DFT results

an isolated pair of neutral Fe and Rb atoms, lowest electronic state found, the interaction energy over the bare nuclei's repulsion | scalar-relativistic r2SCAN (remark: not checked against measurements) | V(r)/[Z₁Z₂e²/(4πε₀r)] at a separation of 2 Å 0.000207 | V(r)/[Z₁Z₂e²/(4πε₀r)] at a separation of 2.2 Å 6.18e-05 | V(r)/[Z₁Z₂e²/(4πε₀r)] at a separation of 2.4 Å -3.52e-05 | V(r)/[Z₁Z₂e²/(4πε₀r)] at a separation of 2.6 Å -0.000102
clean Si(001)-(2×1) surface, reaction SiHCl3(g) → SiCl3* + H* (dissociative adsorption) at neighbouring atoms of two dimers in one row (bare Si and bare Si), 2.36 nm² supercell | r2SCAN+rVV10 (remark: not checked against measurements; the path was followed in a higher electronic state) | E(product) − E(separated reactants) -2.39 eV
a-InGaZnO₄ (cooling rate 270 K/ps), O atom (neighbours Ga at 1.82 Å (which has 3 O), Ga at 1.82 Å (5 O), In at 2.54 Å (6 O); 2.67 Å from the defect) at an O vacancy holding one H (charge -1; as H on metal; the missing O was bonded to 1 In and 2 Ga; nearest metals Ga at 1.7 Å, Ga at 1.8 Å, In at 2.5 Å, Ga at 3.4 Å and Zn at 3.4 Å) | HSE06 on r2SCAN geometries (remark: such values missed their lab check; a learned potential made the glass; metals trap two of the electrons, and in HSE06 such forms are almost never as stable as charge +1; includes a lasting rearrangement of the glass; the sign means little, as η is near 1) | ¹⁷O NMR quadrupolar coupling parameter C_Q 4.16 MHz | quadrupolar asymmetry 0.97
unsupported 2-cation-layer ZrO₂ (001) slab cleaved from the tetragonal P42/nmc phase, 3.6 x 3.6 x 5.2 Å reference cell for hkl, uncovered surfaces | r2SCAN+rVV10 (remark: not checked against measurements) | cation Bader charge averaged over cation layer 1 on both sides (layer 1 = outermost) 2.60 e
gas-phase dissociative ionization e⁻ + NbF4(NHMe) → NbF4⁺ + NHMe + 2 e⁻ | B2GP-PLYP-D3(BJ)//ωB97X-D3(BJ) (remark: not checked against measurements) | thermodynamic threshold (T = 0 K) 11.58 eV
the gas-phase protolysis NbF5 + N2H4 → Nb(NH2NH)F4 + HF | ωB97M-V//ωB97X-D3(BJ) (remark: this method missed its lab check on transition metals' reaction enthalpies) | ΔH_rxn at 298 K 19.6 kJ mol⁻¹ | ΔG of reaction at 100 °C and 1 bar 29.0 kJ mol⁻¹ | ΔG of reaction at 200 °C and 1 bar 31.1 kJ mol⁻¹ | ΔG of reaction at 300 °C and 1 bar 32.9 kJ mol⁻¹ | ΔG of reaction at 400 °C and 1 bar 34.6 kJ mol⁻¹
SiO₂ on polar-face GaN, Si atom (bonded to 3 O at 1.64 to 1.65 Å and 1 Si at 2.42 Å; 1.4 Å from the defect's centre; 5.1 Å into the amorphous SiO2 from the interface at the Ga face (0001) of GaN) at an O vacancy (charge 0; 4.4 Å into the amorphous SiO2 from the interface at the Ga face (0001) of GaN) in a stack | r2SCAN ΔSCF on HSE06 geometries (remark: atoms' shifts narrowly missed their lab check; one small model of the interface; the frozen core made Si's shifts 12% too large in test molecules) | EB − ⟨EB⟩ for Si 2p (average taken inside the amorphous SiO₂ without the defect) -0.82 eV
dissociation of SiFBrI into SiBrI and F in the gas phase | B2GP-PLYP-D3(BJ)//ωB97X-D3(BJ) (remark: not checked against measurements) | energy required to break the bond at T = 0 K 4.68 eV
gas-phase dissociative ionization e⁻ + Se(OH)(OiPr) → Se(OH) + OiPr⁺ (rearranged) + 2 e⁻ | r2SCAN-D4//ωB97X-D3(BJ) (remark: not checked against measurements) | thermodynamic threshold (T = 0 K) 8.04 eV
an isolated pair of neutral Ca and Xe atoms, lowest electronic state found, classical scattering by the repulsive part of the potential, by centre-of-mass energy | scalar-relativistic MP2 (remark: not checked against measurements) | MTCS at 100 eV 5.34 Å² | MTCS at 300 eV 3.06 Å² | MTCS at 1000 eV 1.49 Å² | MTCS at 3000 eV 0.735 Å²
gaseous AsCl2(SMe), name: dichloro(methanethiolato)arsine | ωB97X-D3(BJ) | As Hirshfeld charge 0.30 e | per-atom Cl Hirshfeld charge -0.13 e | Hirshfeld charge on the methanethiolato ligand -0.04 e
CrB-type BTa, after r2SCAN structural relaxation, unit cell with c < a < b | r2SCAN + SOC + Boltzmann transport with a constant mean free path (remark: the same calculation in r2SCAN missed its lab check) | apparent charge-carrier density from the modulus of the mean Hall constant at 295 K 0.851 ×10²² cm⁻³ | Hall mobility per nm of mean free path at 295 K 4.37 cm²/(V s)
hydroxylated m-HfO₂(-111) surface (OH coverage: 2.3 nm⁻² terminal, 2.3 nm⁻² bridging), band of the bend of OH bonded to Hf (one mode per cell) at the reacting site before the step (O)2HfCl2* + H2O → (O)2HfCl(OH)* + HCl (earlier: HfCl4 binds at O-H and loses Cl as HCl, then the grafted group loses Cl as HCl to another O-H), 1.3 nm² surface cell | rev-vdW-DF2 (remark: not checked against measurements) | integrated IR absorption intensity per cell, polarised along the surface normal 4.3 km/mol
phosphosilicate glass with one P to eight Si (modelled as Si32P4O74), one HF molecule, at one cell's bottleneck, centred 2.12 Å from the nearest atom of the undisturbed glass, closest contact H to O 1.96 Å, at the transition state | r2SCAN+rVV10 (remark: the glass is a bond-switching model; a lower path may be missing) | highest harmonic vibrational wavenumber of the guest in the rigid glass 3790 1/cm | harmonic wavenumber ν̃ of the 2nd highest guest mode in a rigid glass matrix 690 1/cm | ω_harm of the guest (3rd highest mode, fixed host) 260 1/cm | guest harm. vib. freq. (4th highest, glass fixed) 200 1/cm | guest harm. vib. freq. (5th highest, glass fixed) 140 1/cm
the reaction MoONCl* + H* → MoON* + HCl* on Mo/N-terminated β-Mo2N(001) | RPBE//rev-vdW-DF2 (remark: only an estimate, as no saddle converged) | activation energy relative to the separately adsorbed reactants 2.58 eV
+2 charged peroxide defect (self-trapped holes) in amorphous indium gallium zinc oxide (In:Ga:Zn = 3:1:1), arithmetic mean over sites at the VB maximum, EC − EF = 0, reference: pristine film | HISS (remark: a learned potential made the glass; not checked against measurements, and a related check on crystals missed) | formation energy at charge +2 3.66 eV
polar dissociation of gaseous TiCl₃(OAc) under electron impact (negative ion: TiCl₃⁻, positive ion: rearranged OAc⁺) | ωB97M-V//ωB97X-D3(BJ) (remark: not checked against measurements; far from the other functionals) | thermodynamic threshold (T = 0 K) 9.33 eV
the reaction SiH2Cl* → SiH2* + Cl* on Mo(321) | harmonic transition-state theory on r2SCAN+rVV10//rev-vdW-DF2 (remark: the same calculation in rev-vdW-DF2 missed its lab check on barriers; further bonds break past the saddle) | log10 of the forward rate constant in s⁻¹ at 200 °C 10.8 | log10 of the forward rate constant in s⁻¹ at 300 °C 11.1 | log10 of the forward rate constant in s⁻¹ at 400 °C 11.3 | log10 of the reverse reaction rate per site in s⁻¹ at unit coverages and 300 °C 0.5
the gas-phase dissociative electron attachment e⁻ + Sb(SH)3 → Sb(SH)2 + SH⁻ | ωB97M-V//ωB97X-D3(BJ) (remark: not checked against measurements) | thermodynamic threshold (T = 0 K) 0.25 eV
amorphous In-Zn oxide (In:Zn = 1:5), O atom (bonded to 4 Zn; 2.96 Å from the defect) at interstitial H (charge -1; as a hydroxyl; nearest metals Zn at 2.4 Å, Zn at 2.4 Å, Zn at 2.6 Å, Zn at 2.8 Å and Zn at 2.9 Å) | DFT-r2SCAN (remark: such values missed their lab check; a learned potential made the glass; it may ionize in a larger cell; metals trap two of the electrons, and in HSE06 such forms are almost never as stable as charge +1; includes a lasting rearrangement of the glass; the sign means little, as η is near 1) | ¹⁷O NMR quadrupolar coupling parameter C_Q 1.61 MHz | quadrupolar asymmetry 0.98
pair of neutral Ga and Ge atoms in vacuum, putative electronic ground state | scalar-relativistic r2SCAN | highest occupied molecular orbital (HOMO) energy at r = 0.25 Å -1.10 eV | highest occupied molecular orbital (HOMO) energy at r = 0.3 Å -1.09 eV | highest occupied molecular orbital (HOMO) energy at r = 0.35 Å -5.22 eV | highest occupied molecular orbital (HOMO) energy at r = 0.4 Å -4.06 eV | highest occupied molecular orbital (HOMO) energy at r = 0.45 Å -4.05 eV | highest occupied molecular orbital (HOMO) energy at r = 0.5 Å -2.79 eV
hydrogenated amorphous silicon nitride (SiN:H) with 20% H (modelled as Si44N62H26), one Kr atom, at one cell's bottleneck, in a ring of 6 Si and 6 N atoms, centred 0.92 Å from the nearest atom of the undisturbed glass, closest contact Kr to H 2.26 Å | PBE0-D3(BJ) on r2SCAN+rVV10 geometries (remark: not checked against measurements; the glass is a bond-switching model) | Ea for permeation (highest transition state on the easiest route through the glass vs. the free gas) 4.87 eV | migration energy Em (deepest site to the peak of the lowest-barrier path across the glass) 5.29 eV
cubic Rh in Fm-3m, unsupported 1.76-nm-thick nanosheet with (111) faces, made, d = 8 ML, current parallel to [10-1], T = 300 K | DFT-r2SCAN (remark: not checked against measurements; the relaxation wasn't fully converged; magnetic here, unlike the bulk, perhaps spuriously; its moments are unsure; functionals differ widely on its moments) | ballistic Landauer conductance per unit width at μ − EF = -0.2 eV 44.1 G₀/nm | ballistic Landauer conductance per unit width at μ − EF = -0.1 eV 41.7 G₀/nm | ballistic Landauer conductance per unit width at μ − EF = +0.1 eV 41.1 G₀/nm | ballistic Landauer conductance per unit width at μ − EF = +0.2 eV 40.6 G₀/nm
a-Si₃N₄ with 4.3 NH₂/nm² and 4.3 NH/nm², reaction N-H* + MoCl5 → N-MoCl4* + HCl at a full inhibitor layer of butylamine (bound by BuNH2 → C4H11N*; 1.7 per nm²), less one molecule per cell,, 1.16 nm² surface unit cell, gas-phase pressure of 10 Pa | transition-state theory on HSE06-D3(BJ)//r2SCAN+rVV10 (remark: not checked against measurements; an unconfirmed saddle; its edge-sharing tetrahedra may be unusually reactive; its electronic state is in doubt; one patch of a glass that a learned potential made; the slab has a lower form; with estimated vibrations) | log10 of the backward rate constant (s⁻¹) at 400 °C 10.5
unimolecular gas-phase decomposition of GaH₃(AsH₃) to GaH₃ + AsH₃ | r2SCAN-D4//ωB97X-D3(BJ) (remark: not checked against measurements) | energy required to break the bond at T = 0 K 0.43 eV
wurtzite AlN, molybdenum at the aluminum position (Mo(Al)), orientation-averaged, defect charge +1, spin moment 2 μB, concentration 1·10²⁰ cm⁻³, neglecting scattering by free electrons and holes | PBEsol (partly with r2SCAN force constants) + T-matrix and Boltzmann transport (remark: the same calculation in r2SCAN missed its lab check on dopants that give free carriers; the defect's scattering is probably a little low; leaves out scattering by the defect's spin or reorientation) | κ_lat(200 K) 164 W m-1 K-1 | κ_lat(400 K) 97.1 W m-1 K-1 | κ_lat(600 K) 70.4 W m-1 K-1
one Ru atom on free-standing monolayer 1T-PtSe2 with one Se vacancy in the upper face, where it lands from above, in a periodic sheet of 47 atoms | r2SCAN+rVV10 | highest occupied level relative to vacuum on the atom side -5.33 eV | E_LUMO vs. vacuum level on the side with the atom -4.28 eV
conversion of Rh(acac)(CO) to Rh(SiH₂Cl)(acac)Cl(CO) by vapor-phase oxidative addition of SiH₂Cl₂, acac: acetylacetonate | ωB97X-D3(BJ) | Hirshfeld partial charge on Rh in the reaction product 0.34 e
Ta/N co-substituted polar orthorhombic Hf₀.₅Zr₀.₅O₂, Ta at 3.12% of the cation sublattice and N at 1.56% of the anion sublattice, unstressed, disorder represented by a single Zr₁₆Hf₁₅TaO₆₃N quasirandom cell | HSE06 on r2SCAN+rVV10 geometries (remark: not checked against measurements) | calculated band gap (counting any defect levels) 5.03 eV
gas-phase dissociation NbF5(NH3)⁺ (in loosely held pieces) → NbF4(NH3)⁺ + F | ωB97M-V//ωB97X-D3(BJ) (remark: not checked against measurements) | ΔE_diss(0 K) 2.03 eV
NiCl₂ (10-14), reaction Ni(PF3)2* + 2 Cl* → Ni vacancy + NiCl2(PF3)2(g) at a top Ni atom (originally bonded to 5 Cl), 1.44 nm² supercell | r2SCAN+rVV10 (remark: not checked against measurements; another spin state is close in energy) | desorption energy (E_des) of the etch product 1.98 eV
one Ru atom on free-standing monolayer 1H-WSe2 with one W vacancy | rev-vdW-DF2 on r2SCAN+rVV10 geometries (remark: the same calculation in r2SCAN+rVV10 missed its lab check; the saddle is unconfirmed) | transition-state energy for penetration relative to the free atom -4.78 eV | energy at the through-sheet saddle point with respect to an adatom on the defect-free sheet -2.27 eV